DFT results

| Crystal | Space group | Case | Functional | Remark | Result |
|---|---|---|---|---|---|
| Ga6P3As2Sb | Pm | neutral As vacancy (site 2 of 2), 24-atom cell | DFT (r2SCAN) | doubtful | net spin magnetic moment per cell 0.333 μ_B; maximum atom-resolved spin moment 0.038 μ_B |
| Ca$_4$IrO$_6$ | R$\bar{3}$c | substitutional F impurity at the O site, 1 in 24 | r2SCAN+D3(BJ)-ATM | - | net spin magnetic moment per cell 3 μ_B; maximum atom-resolved spin moment 0.480 μ_B |
| MgInBr$_3$ | Pnma | neutral In-on-Mg antisite, 40-atom cell | DFT (r2SCAN) | - | net spin magnetic moment per cell 1 μ_B; maximum atom-resolved spin moment 0.378 μ_B |
| shcherbinaite (V$_2$O$_5$) | - | substitutional Ru impurity at the vanadium site, 1 in 8 | DFT (r2SCAN) | - | net spin magnetic moment per cell 1 μ_B; maximum atom-resolved spin moment 0.409 μ_B |
| AlSb | F-43m | Ru substituting for Al, 1 in 16 | HLE17 | - | net spin magnetic moment per cell 1 μ_B; maximum atom-resolved spin moment 0.815 μ_B |
| In$_7$GaSe$_4$S$_4$ | P1 | neutral In vacancy (site 2 of 7), 32-atom cell | HSE06+D3(BJ) | doubtful | net spin magnetic moment per cell 0.999 μ_B |
| MgCd$_3$S$_2$Se$_2$ | Amm2 | substitutional Sb impurity at the Se site, 1 in 8 | N12 | doubtful | net spin magnetic moment per cell 0.335 μ_B; maximum atom-resolved spin moment 0.065 μ_B |
| ThCoSb | F-43m | neutral Th vacancy, 48-atom cell | DFT (PBEsol) | - | net spin magnetic moment per cell 4 μ_B; maximum atom-resolved spin moment 0.875 μ_B |